DFT (PBE) predicts that In4AsSb3 (Amm2) (remark: doubtful: it includes the strain energy of another functional's geometry) has an E_form of -0.13 eV/atom.
r2SCAN meta-GGA gives WMoGe2Si2 (Cm) (biaxial ε_∥ = +2.4%, (010) plane) a theoretical bandgap of 0.00 eV.
DFT (PBEsol) gives In2Ga3As5 (R3m) (biaxial ε_∥ = -0.75%, (0001) plane) an a of 4.092 angstrom, a c-axis lattice parameter of 50.85 angstrom, a mass density of 5.495 g cm⁻³, an average nearest-neighbour interatomic distance of 2.479 angstrom, a smallest first-neighbour distance of indium of 2.569 angstrom and a longest center-to-vertex distance in the In coordination polyhedron of 2.629 angstrom.
HSE06 hybrid DFT gives Cd3ZnSe4 (P3m1) (+4.5% uniaxial strain along [11-20]) a theoretical smallest direct gap of 1.615 eV.
DFT (PBE) predicts that a 2D slab of MoSeTe (in-plane strain: +3.6%, biaxial) has an E_vac − E_CBM of 4.31 eV.
DFT (PBE) predicts that AlGaAs2 (Cm) (Cm-type order, 44% pairs of dissimilar atoms) (remark: doubtful: it includes the strain energy of another functional's geometry) has an E_form of -0.40 eV/atom.
DFT (PBEsol) predicts that RhCo4 (I4/mmm) has an E_form of 0.07 eV/atom.
DFT (PBE) gives MoMnB4 (Pmmm) a DOS near E_F (about ±0.4 eV) of 0.443 states/eV per atom and a max. atomic spin moment m_s of 2.225 μB.